DFT results

crystal, symmetry, method, ΔHf [eV atom⁻¹]
NaLa2CoO6, P21/c, PBE, -2.24
trigonal KLa₂Pt₃As₃, "P3m1, #156", r²SCAN, -1.16
tetragonal Sc₄NiPt, "I422, #97", r²SCAN, -0.61
LiBi2OsO6, R3, r²SCAN, -1.38